Q: What does r²SCAN give for Gd2S3-type Y2O3?
A: The electronic dielectric constant is 4.39, the frequency of the lowest-lying optic mode at the zone centre is 72 cm⁻¹ and the highest optical phonon frequency for q → 0 including the nonanalytic term is 637 cm⁻¹.
Experiment gives Y2O3 (Ia-3) an electronic permittivity of 3.72 (square of refractive index).

Task: estimate the r²SCAN result for triclinic ZnMoO4.
Answer: electronic dielectric constant 3.55, frequency of the lowest-lying optic mode at the zone centre 53 cm⁻¹ and highest optical phonon frequency for q → 0 including the nonanalytic term 1004 cm⁻¹